{"formula": "adsorbate-free Cu(111)", "case": "surface Cu atom (bonded to 9 Cu, and to F of the adsorbate; level with the adsorbate-free surface's top heavy atom; one of 3 alike) beside intact adsorbed MoF6, θ = 1.14 nm⁻²", "xc": "r2SCAN on r2SCAN+rVV10 geometries", "Bader charge on Cu in the ground state [e]": 0.17, "atoms-in-molecules (AIM) charge on Cu with the core vacancy present and its charge counted [e]": 0.67}